- V_O in a-InGaZnO4 (cooling rate 3 K/ps), 168-atom supercell, sample 8: HSE06 (remark: a learned potential made the glass; not checked against measurements; corrected for the glass's own relaxation) long-range migration enthalpy Em from the ground-state site, q = +2 1.76 eV